When a loss peak (mostly the C-C stretch of CH3 bonded to C) in the infrared difference spectrum (after less before, reacting groups only, field normal to the surface, 20 cm-1 line width) of the step (O)2Hf(NEtMe)2* + H2O → (O)2Hf(NEtMe)(OH)* + HNEtMe (earlier: Hf(NEtMe)4 binds at O-H and loses NEtMe as HNEtMe, then the grafted group loses NEtMe as HNEtMe to another O-H) on amorphous SiO2 with 4.1 OH/nm² (lateral cell size 1.5 nm²) is calculated with r2SCAN+rVV10 (remark: such values missed their lab check in r2SCAN+rVV10; one small patch, and a learned potential made the glass; the product may have lower forms), the ω_harm is 1047 1/cm.